- monoclinic YScLu4Ta2O14 in C2/m, monoclinic: SevenNet-l3i5 (machine-learned potential) (remark: doubtful: the cell and its end members may not have kept one structure) energy of mixing from YLu2TaO7 and ScLu2TaO7 in the Cmcm structure -3.295 meV/atom